| formula | symmetry | theory | remark | E<sub>mix</sub> (ref. H<sub>4</sub>NF and H<sub>4</sub>PF, both P-43m) [meV per atom] |
|---|---|---|---|---|
| H8PNF2 | F-43m | SevenNet-0+D3(BJ) (machine-learned potential) | doubtful: the cell and its end members may not have kept one structure | 1.224 |